DFT results

AuAg in R-3m, (11-20) surface, 8.8 Å slab by DFT-PBE → mean NN distance 2.856 angstrom, extent of the slab's atomic coordinates along the surface normal 7.307 angstrom, separation of the closest pair of atoms 2.832 angstrom
ordered Hf0.25Zr0.25Ti0.5Si in P-1, indium incorporated on the silicon sublattice (In_Si) (next to 1 Hf, 2 Si, 4 Ti and 2 Zr), 1 out of 16 by r2SCAN+D3(BJ)-ATM → D(E) averaged from about 0.4 eV below to about 0.4 eV above E_F 0.363 states/eV per atom
BeGePAs in R3m by PET-OMat-S (machine-learned potential) → ΔH_f -0.2 eV per atom
Zn4S3O in P-43m by DFT (LDA) → highest Gamma-point phonon wavenumber of the calculated cell 429.1 cm-1
wurtzite AlN in P63mc, (10-10) surface, 8.1 Å film by PBEsol+D3(BJ) → conduction band minimum below the vacuum level 3.1 eV; vs experiment: AlN (wurtzite, P63mc): electron affinity = 1.9 eV (298 K)
ScSbSe2Te in R3m, neutral Te-on-Se antisite (next to 6 Sb), 30-atom cell by optB88-vdW → D(E) averaged from about 0.4 eV below to about 0.4 eV above E_F 0.206 states/eV per atom
LiAgCl2 in P4/mmm, (110) surface, 13.3 Å slab by HSE06@PBE → conduction band minimum below the vacuum level 3.2 eV
Tl3VSeS3 in R3m by DFT (LDA) → calculated band gap 1.5 eV
W2Ta in P-3m1, (10-10) surface, 11.8 Å slab by DFT-PBE → workfunction 4.2 eV
LiNiAl2 in Fm-3m, neutral lithium vacancy (V_Li), supercell of 32 atoms by DFT-PBE → mean outward relaxation of the nearest neighbours around the defect -0.108 angstrom, maximum displacement of a host atom from its unrelaxed position 0.108 angstrom
ReTiMo2Te8 in Pmm2, neutral tellurium vacancy (V_Te) (next to 2 Mo and 1 Re), supercell of 24 atoms by rVV10 → mean outward relaxation of the nearest neighbours around the defect 0.036 angstrom, maximum displacement of a host atom from its unrelaxed position 0.150 angstrom
WReO6 in P4/mmm by DFT-r2SCAN (remark: doubtful) → D(E) averaged from about 0.4 eV below to about 0.4 eV above E_F 0.174 states/eV per atom
PtAu in P-6m2 by DFT-PBE (remark: doubtful: it includes the strain energy of another functional's geometry) → ΔH_f 0.1 eV per atom
TiRuNiAl in P4mm, (110) surface, 4.3 Å slab by DFT-PBE → D(E) averaged from about 0.2 eV below to about 0.2 eV above E_F 0.762 states/eV per atom
In4Ga2Se3S3, 2D form by PBE+D3 → conduction band minimum below the vacuum level 4.4 eV
rutile germanium oxide, (001) surface, 5.8 Å slab by HSE06@PBE → conduction band minimum below the vacuum level 5.5 eV